{"compound": "W2CoNi2Si4", "space_group": "Imm2", "method": "HSE06", "formation energy [eV/atom]": 0.05}
{"compound": "monoclinic TiV2NbO8", "space_group": "Pm, No. 6", "method": "AM05", "remark": "doubtful: it includes the strain energy of another functional's geometry", "formation energy [eV/atom]": -2.51}
{"compound": "monoclinic NbSn2Se3S3", "space_group": "Cm, No. 8", "method": "r²SCAN+D3(BJ)", "formation energy [eV/atom]": -0.67}
{"compound": "trigonal ordered Cs0.5Rb0.5ZnP", "space_group": "P-3m1, No. 164", "method": "HSE06", "formation energy [eV/atom]": -0.47}
{"compound": "monoclinic Ni2CuAg5Al2", "space_group": "Pm, No. 6", "method": "r2SCAN", "formation energy [eV/atom]": 0.14}
{"compound": "Y2Ga6As3N5", "space_group": "Amm2", "method": "PBEsol", "formation energy [eV/atom]": -0.52}
{"compound": "Ti3MnCr4", "space_group": "Im-3m", "method": "PBEsol", "formation energy [eV/atom]": 0.06}
{"compound": "triclinic Sr2Ca2MgAg", "space_group": "P-1, No. 2", "method": "PET-OMat-S (machine-learned potential)", "formation energy [eV/atom]": -0.12}
{"compound": "rhombohedral Ba2NiCu", "space_group": "R3m, No. 160", "method": "LDA", "remark": "doubtful: it includes the strain energy of another functional's geometry", "formation energy [eV/atom]": 0.11}
{"compound": "monoclinic Ga6Te3SeS2", "space_group": "Cm, No. 8", "system": "free-standing 2D crystal, 1L nanosheet", "method": "LDA", "remark": "doubtful: it includes the strain energy of another functional's geometry", "formation energy [eV/atom]": -0.42}
{"compound": "tetragonal Sr4Zn", "space_group": "I4/m, No. 87", "method": "vdW-DF3-opt1", "remark": "doubtful: it includes the strain energy of another functional's geometry", "formation energy [eV/atom]": -0.06}
{"compound": "monoclinic GeSbTe3", "space_group": "P21/m, No. 11", "method": "SOGGA", "remark": "doubtful: it includes the strain energy of another functional's geometry", "formation energy [eV/atom]": -0.07}
{"compound": "trigonal Nb2CSe2", "space_group": "P-3m1, No. 164", "method": "rVV10", "formation energy [eV/atom]": -0.76}
{"compound": "orthorhombic Tl2Cu2SnSe4", "space_group": "Fmm2, No. 42", "method": "HSE06", "formation energy [eV/atom]": -0.40}
{"compound": "tetragonal Sc3Cu2Al", "space_group": "P4/mmm, No. 123", "method": "WC", "remark": "doubtful: it includes the strain energy of another functional's geometry", "formation energy [eV/atom]": -0.33}
{"compound": "tetragonal TaWMo", "space_group": "I4mm, No. 107", "method": "WC", "remark": "doubtful: it includes the strain energy of another functional's geometry", "formation energy [eV/atom]": -0.14}
{"compound": "orthorhombic IrGeP", "space_group": "Pmn21, No. 31", "method": "GAM", "formation energy [eV/atom]": -0.28}
{"compound": "monoclinic Rb2TcCl2I4", "space_group": "C2/m, No. 12", "method": "MACE-MPA-0 (machine-learned potential)", "formation energy [eV/atom]": -1.10}
{"compound": "Hf3Co2PtGe3", "space_group": "Amm2", "method": "SevenNet-l3i5 (machine-learned potential)", "formation energy [eV/atom]": -0.74}
{"compound": "rhombohedral Ta3TiV6Cu2", "space_group": "R3m, No. 160", "method": "PET-OMAD-S (machine-learned potential)", "formation energy [eV/atom]": -0.01}
{"compound": "rhombohedral VRu3Te6", "space_group": "R-3, No. 148", "method": "PET-OMat-S (machine-learned potential)", "formation energy [eV/atom]": -0.21}
{"compound": "monoclinic Sr3Zn3CdIn2Ga6", "space_group": "C2, No. 5", "method": "PBEsol", "formation energy [eV/atom]": -0.37}
{"compound": "monoclinic Al2Ga2N3P", "space_group": "Pm, No. 6", "method": "r2SCAN", "formation energy [eV/atom]": -0.82}
{"compound": "trigonal TiPt3Si6", "space_group": "P3m1, No. 156", "method": "PBEsol", "formation energy [eV/atom]": -0.54}
{"compound": "Pb4TeSO10", "space_group": "Cm", "method": "HSE06", "remark": "doubtful: it includes the strain energy of another functional's geometry", "formation energy [eV/atom]": -1.23}
{"compound": "cubic Cd3PbS4", "space_group": "Pm-3m, No. 221", "method": "rev-vdW-DF2", "formation energy [eV/atom]": -0.59}
{"compound": "trigonal MnPd2O6", "space_group": "P-31m, No. 162", "method": "HSE06", "remark": "doubtful: it includes the strain energy of another functional's geometry", "formation energy [eV/atom]": -0.66}
{"compound": "trigonal Pt2InS3", "space_group": "P-3m1, No. 164", "method": "r2SCAN", "formation energy [eV/atom]": -0.54}
{"compound": "tetragonal Cs2PtF4Cl2", "space_group": "I4/mmm, No. 139", "method": "PET-MAD-S 1.6+D3(BJ) (machine-learned potential)", "formation energy [eV/atom]": -2.14}
{"compound": "hexagonal Nb2RuCo3", "space_group": "P63/mmc, No. 194", "method": "HSE06", "remark": "doubtful: it includes the strain energy of another functional's geometry", "formation energy [eV/atom]": -0.06}
{"compound": "tetragonal SrSnS2F", "space_group": "P4/nmm, No. 129", "method": "HSE06", "remark": "doubtful: it includes the strain energy of another functional's geometry", "formation energy [eV/atom]": -1.84}
{"compound": "orthorhombic Sr2CaAu", "space_group": "Pnma, No. 62", "method": "SevenNet-0 (machine-learned potential)", "formation energy [eV/atom]": -0.47}